Formula  System  Theory  Remark  out-of-plane electric field E_z inside the film (negative if antiparallel to P) [MV/cm]
ferroelectric o-phase (Pca21) Hf0.5Zr0.5O2 (001) layer between two grounded N-terminated TiN (111) contacts  8 cation planes thick, ordered alloy, rock-salt TiN strained to fit the film, abrupt single-domain model, polarization counted from cubic fluorite, with 1 O added for each outermost cation at its top interface, polarized toward the top interface  PBEsol on r2SCAN+rVV10 geometries  not checked against measurements; an electrode reconstructed  0.9